NeAs2 [P63/mmc] by r²SCAN+D4 → formation energy per atom 0.02 eV/atom
orthorhombic NaCdP [Pnma, #62] by hybrid DFT (HSE06) → formation energy per atom -0.40 eV/atom
tetragonal NaRh<sub>2</sub>H<sub>2</sub> [I4/mmm, #139] by DFT (r2SCAN) → formation energy per atom 0.01 eV/atom
Sr2Hg2SeS3 [Pm] by DFT-PBEsol → formation energy per atom -1.11 eV/atom
rhombohedral Li<sub>2</sub>PdAu<sub>2</sub> [R-3m, #166] by DFT (r2SCAN) → formation energy per atom -0.36 eV/atom
tetragonal SbSCl [P4/nmm, #129] by r²SCAN+D4 → formation energy per atom -0.54 eV/atom
AgCuSb2S4 [Pmn21] by r²SCAN+rVV10 → formation energy per atom -0.28 eV/atom
cubic LiMg<sub>2</sub>Ir [Fm-3m, #225] by DFT (r2SCAN) → formation energy per atom -0.35 eV/atom
hexagonal CsYO<sub>2</sub> [P6<sub>3</sub>/mmc, #194] by DFT (r2SCAN) → formation energy per atom -2.88 eV/atom
tetragonal CaTl<sub>5</sub>PbH [P4/nmm, #129] by DFT (r2SCAN) → formation energy per atom -0.20 eV/atom
rhombohedral RbKNa<sub>2</sub>Br<sub>4</sub> [R-3m, #166] by r²SCAN+rVV10 → formation energy per atom -1.87 eV/atom
ThAsN [I4/mmm] by DFT (r2SCAN) → formation energy per atom -1.50 eV/atom
monoclinic KAg<sub>3</sub>Se<sub>2</sub> [C2/m, #12] by DFT (r2SCAN) → formation energy per atom -0.51 eV/atom
orthorhombic Y<sub>4</sub>SiCl<sub>6</sub> [Pbam, #55] by r²SCAN+rVV10 → formation energy per atom -2.19 eV/atom
Na5Li3O4 [P-42m] by vdW-DF3-opt2 → formation energy per atom -1.52 eV/atom
hexagonal YTe [P6<sub>3</sub>/mmc, #194] by DFT-PBE → formation energy per atom -1.34 eV/atom
rhombohedral Ho<sub>9</sub>Ti<sub>6</sub>TaO<sub>28</sub> [R-3m, #166] by DFT (r2SCAN) → formation energy per atom -3.67 eV/atom
monoclinic K<sub>4</sub>H<sub>3</sub>(OH) [Cm, #8] by rev-vdW-DF2 → formation energy per atom -0.65 eV/atom
cubic LuZn<sub>2</sub>Al [Fm-3m, #225] by DFT-PBE → formation energy per atom -0.26 eV/atom
cubic Li<sub>2</sub>ZnGa [F-43m, #216] by DFT (r2SCAN) → formation energy per atom -0.33 eV/atom
hexagonal Mn<sub>2</sub>Os<sub>7</sub>C [P-6m2, #187] by DFT (r2SCAN) → formation energy per atom 0.06 eV/atom
KScBrCl2 [Cmcm] by r²SCAN+rVV10 → formation energy per atom -2.12 eV/atom
monoclinic RbBiSF<sub>2</sub> [C2/m, #12] by r²SCAN+rVV10 → formation energy per atom -2.01 eV/atom
Rh6Sn5B2 [P-62m] by DFT (r2SCAN) → formation energy per atom -0.47 eV/atom
MgPd2Ga [Fm-3m] by DFT-PBEsol → formation energy per atom -0.72 eV/atom
NaCl-type TbAs by DFT (r2SCAN) → formation energy per atom -1.83 eV/atom; vs measured: formation enthalpy = -75 kcal/mol (NaCl structure)
orthorhombic K<sub>2</sub>ZnPb [Cmcm, #63] by r²SCAN+rVV10 → formation energy per atom -0.19 eV/atom
Li5NiCuSi2 [P3m1] by DFT (r2SCAN) → formation energy per atom -0.26 eV/atom
tetragonal BaBiPoTe<sub>2</sub> [P4/nmm, #129] by r²SCAN+rVV10 → formation energy per atom -0.93 eV/atom
hexagonal ZnMoN<sub>2</sub> [P6<sub>3</sub>mc, #186] by DFT (r2SCAN) → formation energy per atom -0.42 eV/atom
orthorhombic SrZn<sub>2</sub> [Imma, #74] by DFT (r2SCAN) → formation energy per atom -0.25 eV/atom
hexagonal WTcP<sub>2</sub> [P-6m2, #187] by DFT (r2SCAN) → formation energy per atom -0.48 eV/atom